DFT results

HSE06 hybrid DFT run on N16 Nb1 O8 Si15 (space group #1) finished: calculated widest gap near the Fermi level = 2.671 eV, calculated gap between filled and empty levels = 2.121 eV, largest spin moment on one atom = 0.482 μB
HISS+SOC run on Ag1 Nb1 Rb2 S4 (space group #70), (0 1 0) surface plane, 10.1 Å slab finished: electron affinity = 3.09 eV